Calculated properties

Calculations on Ag₂SiSe₃ (P2₁/c, #14) (-3.6% strain along the [010] axis, no transverse cell relaxation) with PBEsol yield an E_strain of 6.774 meV atom⁻¹ and a σ (uniaxial, tension positive) of -2.764 GPa.
With PBEsol, we obtain for NbLa₂AsO₈ (I4̄m2, #119) (+1% equibiaxial strain in (100)) an E_strain of 2.546 meV atom⁻¹ and a mean in-plane normal stress in the tension-positive convention of 2.566 GPa.